We ran r²SCAN on ZnCoS2 in I-42d and found that its magnetic moment per atom is 0.00 μB/atom. We ran r²SCAN on TiIr₂Zn in Fm3̄m and found that its magnetic moment per atom is 0.00 μB/atom. We ran r²SCAN on ZnV4S8 in F-43m and found that its magnetic moment per atom is 0.46 μB/atom. When Sb₂S₃ in R3̄m is calculated with r²SCAN, the electronic contribution to the dielectric constant from r2SCAN is 15.45. In experiments on Sb2S3 (orthorhombic, Pnma), the electronic permittivity is 7.2 (in the basal plane). When Ti₂CuZn in Fm3̄m is calculated with r²SCAN, the calculated density is 6.24 g cm⁻³, the energy relative to competing phases is 61 meV atom⁻¹, the cohesion energy is 3.83 eV per atom and the Fermi-level density of states is 0.79 per eV per atom. We ran r2SCAN+rVV10 on LiHgPS₄ in I4̄ and found that its K0 is 35 GPa. We ran r²SCAN on Cu₂AuGa₈ in P4/mmm and found that its rms group velocity of electrons at the Fermi energy is 10.51 10⁵ m/s, its plasma energy along the a direction is 7.09 eV, its plasma frequency for light polarized along b is 7.09 eV and its plasma frequency along the c axis is 6.80 eV. When BaGa₂Te₄ in P4/nbm is calculated with r2SCAN+rVV10, the formation energy per atom is -0.93 eV per atom. We ran Boltzmann equation in r2SCAN+rVV10 on TmCuZnS3 in R3m (temperature: 300) and found that its r²SCAN+rVV10 κl,avg at T = 300 K is 8 W/(m·K), its lattice contribution to the thermal conductivity along the least conducting axis at 300 K, calculated by solving the BTE with the r²SCAN functional is 6.26 W/(m·K), its max/min LTC anisotropy at 300 K (DFT-r2SCAN + BTE) is 1.42, its mean relative phonon linewidth at 300 K (BTE, r2SCAN) is 2.18 % and its off-diagonal share of the lattice thermal conductivity at 300 K from r2SCAN Boltzmann transport is 1.94 %. We ran HSE06, with r2SCAN's spin-orbit correction on AgZn₂InS₄ in I4̄ (wavelength: 405, thickness: 500, diameter: 20, bias: 1.2, gap: HSE06, bands: semilocal) and found that its calculated bandgap of the photodiode absorber is 2.09 eV. When HfTe₃ in P2₁/m is calculated with r2SCAN+rVV10, from the Fermi surface, the mean plasma energy ħω_p is 3.61 eV. When Ga₃Mo₄Se₁₁ in P321 is calculated with HSE06, the magnetic moment per atom is 0.00 μB/atom. We ran r²SCAN on the Mn₂Co₇Ge₃ (1 0 0) surface in I4/mmm and found that its workfunction is 4.60 eV. When Mg₂HfB₆ in P6/mmm is calculated with r²SCAN, the modulus of rigidity (G) is 143 GPa and the Young's modulus is 337 GPa. When MoB₂Te₄ in P6̄m2 (temperature: 300) is calculated with Boltzmann equation in r2SCAN+rVV10, the r²SCAN+rVV10 κl,avg at T = 300 K is 35.7 W/(m·K), the lattice contribution to the thermal conductivity along the least conducting axis at 300 K, calculated by solving the BTE with the r²SCAN functional is 1.32 W/(m·K), the max/min LTC anisotropy at 300 K (DFT-r2SCAN + BTE) is 40.13, the mean relative phonon linewidth at 300 K (BTE, r2SCAN) is 0.33 % and the off-diagonal share of the lattice thermal conductivity at 300 K from r2SCAN Boltzmann transport is 0.09 %. When LiMg₃Pd₂AgSn₃ in P3m1 is calculated with r2SCAN+rVV10, the volume is 19.6 Å3/atom.